Simulation summary

1. clean GaN(10-10) surface, W atom (bonded to 6 F, and to N of the surface) of intact adsorbed WF6, θ = 1.01 nm⁻²: r2SCAN+rVV10 (remark: partly dissociated, with a bond stretched by over 18%) shortest bond length W-F 1.84 Å, longest bond length W-F 2.17 Å, bond length W-N (to the surface) 1.93 Å, height above the adsorbate-free surface's top heavy atom 2.0 Å